Calculated properties

cyclo[CCHCHCHCHCH]* + O* → cyclo[CCCHCHCHCH]* + OH* on Rh(100) by RPBE//rev-vdW-DF2 => energy barrier measured from the isolated adsorbed reactants 0.93 eV
the reaction Ir(MeCp)(chd)* + O* → Ir(chd)* + cyclo[C(CH3)(O)CHCHCHCH]* on Ir(111) precovered with 5.0 O per nm², 1.61 nm² cell, chd: 1,3-cyclohexadiene by rev-vdW-DF2 (remark: this method missed its lab check on clean surfaces' barriers; the path may rise further; only an estimate, as no saddle converged) => energy barrier measured from the isolated adsorbed reactants 2.00 eV
the reaction ZrCl4* + AlCl3* → AlCl4* + ZrCl3* on Al-terminated D023-ZrAl3(110) by RPBE//rev-vdW-DF2 (remark: a much lower path may exist; further bonds break past the saddle) => energy barrier measured from the isolated adsorbed reactants 2.19 eV
reaction of adsorbed CH$_{3}$CH$_{2}$OH with adsorbed O to give adsorbed CH$_{3}$CH$_{2}$O and adsorbed OH on Mo(110) pre-covered with 10.7 O atoms per nm², lateral cell area: 1.12 nm² by rev-vdW-DF2 (remark: this method missed its lab check on clean surfaces' barriers; the layer has a lower arrangement that the search missed; the layer rearranges into a higher form than its reference, and a lower one may exist) => energy barrier measured from the isolated adsorbed reactants 0.65 eV, E$_{a}$ of the reverse step, with the products adsorbed apart as the reference 1.33 eV, ΔE$_{a}$,app (covered − clean), with gas-phase reference states 0.73 eV
reaction Ru(Me-amd)2(CO)2* + H* → Ru(Me-amd)(CO)2* + HMe-amd* on Ru(0001) precovered with 10.1 H per nm², 1.59 nm² cell, HMe-amd: N,N'-dimethylacetamidine, Me-amd: N,N'-dimethylacetamidinate by rev-vdW-DF2 (remark: this method missed its lab check on clean surfaces' barriers; the search may have missed a lower arrangement of the layer; the barrier may be too low, as DFT didn't follow the whole path) => energy barrier measured from the isolated adsorbed reactants 1.40 eV